Computed values

compound	symmetry	method	remark	magnetic moment per atom [μB/atom]
gamma′-Fe4C	Pm-3m	r2SCAN	-	2.1
WTe2O7	Pmn21	r2SCAN+D4	-	0.0
orthorhombic Co₂CaSrO₅	Pmmm, #47	r2SCAN	-	0.0
hexagonal CuSrSb	P6₃/mmc, #194	PBE	-	0.0
tetragonal IrRuMgSb	P4/nmm, #129	r2SCAN	-	0.0
cubic Cu₃Er₃Sb₄	I4̄3d, #220	r2SCAN	4f moments left out	0.0
Cu2(CO3)Br2	P2/c	r2SCAN+rVV10	-	0.0
tetragonal NbNF₂	P4mm, #99	HSE06	-	0.0